First-principles data

Crystal & Symmetry & Theory & net spin moment [μ_B/atom] \\
\hline
MgCu$_2$O$_4$ & P4$_2$/m, tetragonal & DFT (r2SCAN) & 0.0 \\